DFT results

1. α-NaFeO2-type potassium bismuth sulfide: r2SCAN+rVV10 energy of formation -0.95 eV/atom
2. thallium manganese sulfide Tl4MnS3 (P3m1): r2SCAN net moment 0.00 μB/atom
3. Cu13Ti5Te11Se5 (P1): r2SCAN+rVV10 volume 23.4 Å³/atom
4. cesium copper antimonide Cs3Cu3Sb2 (R-3m): HSEsol net moment 0.00 μB/atom